Simulation summary

Crystal  Space group  Case  lab value  Functional  Remark  Result
monoclinic MoW2TaS8  #8  Mo_W^0 defect (site 2 of 2), 24-atom cell, from the pure elements  -  HSE06+D3(BJ)  doubtful: it includes the strain energy of another functional's geometry  defect formation energy -0.15 eV
orthorhombic Cu2MgSiS4  #31  Pb_Cu defect, 1 in 8  -  PET-OMAD-S (machine-learned potential)  -  substitution energy E_sub 1.36 eV
tetragonal AgTaZr  #129  (100)-oriented surface, 8.5 Å film  -  HSE06  -  density of states within about 0.2 eV of the Fermi energy 0.593 states/eV per atom
tetragonal GeSi5N8  #82  N_i^0 defect, 28-atom cell  -  HSE06  -  computed largest spacing between adjacent energy levels near the Fermi level 1.967 eV; computed HOMO-LUMO energy gap ΔEHL 1.967 eV; total spin magnetic moment of the cell 1 Bohr magnetons; maximum local spin moment 0.388 Bohr magnetons
monoclinic LuHOSe  #11  (100)-oriented surface, 15.2 Å film  -  r2SCAN  -  computed energy gap 2.65 eV
TiSe2  R-3m  sheet, 1 layer  -  PBEsol+DMFT  -  maximum long-time d-shell magnetic moment in the paramagnetic phase 0.066 Bohr magnetons; largest unscreened (instantaneous) d-shell local moment 1.462 Bohr magnetons; quasi-particle mass in units of the bare band mass 1.107
Pd2Au6Al  C2/m  (100) surface, 21.1 Å film  -  HSE06  -  density of states within about 0.2 eV of the Fermi energy 0.257 states/eV per atom
rhombohedral Al6NiCo  #160  (11-20)-oriented surface, 5.5 Å film  -  EAM (force field)  -  E_surf 1.19 J/m²
AuPdCa2  -  (110) film, about 10 Å thick  -  HSE12  -  computed energy gap 0.00 eV
tetragonal Ni2Ta3  #139  (110)-oriented surface, 6.7 Å film  -  HSEsol  -  computed energy gap 0.00 eV
δ-chromium metal  -  Ru_Cr defect (12-fold site), 1 in 32  -  r2SCAN  -  unit-cell parameter a 4.520 angstrom; avg. dopant–NN distance (12 neighbors) 2.560 angstrom; atomic volume change ΔΩ/Ω0 0.742 %
InSbSe  Pm  sheet, 2 layers  -  rVV10  -  electron effective mass 0.28 m_0
monoclinic SnAg4Pd  #12  (010)-oriented surface, 6.4 Å film  -  r2SCAN  -  average nearest-neighbor distance ⟨dNN⟩ 2.790 angstrom; vertical distance between the film's topmost and bottommost nuclei 4.570 angstrom; minimum interatomic distance 2.775 angstrom
rhombohedral AlAu2Ca  #166  -  -  MACE-MPA-0 (machine-learned potential)  without LO-TO splitting  highest-frequency Γ mode without LO–TO splitting 259 cm⁻¹
gallium-III  #139  (110)-oriented surface, 6.0 Å film  Ga (Cmce): mean surface energy = 0.77 J/m² (293 K)  PBEsol  -  E_surf 0.70 J/m²
tetragonal CuNi6Ir  #123  -  -  PBEsol  -  unit-cell parameter a 3.545 angstrom; cell parameter along the c axis 6.985 angstrom